{"compound": "La-Mg-Zn compound LaMg2Zn2", "space_group": "I4/mmm", "method": "HISS", "theoretical band gap Eg [eV]": 0.0}
{"compound": "Ba3AsBr3", "space_group": "Pm-3m", "system": "keeping the Sr3AsBr3 lattice", "method": "DD-r²SCANH", "theoretical band gap Eg [eV]": 1.6}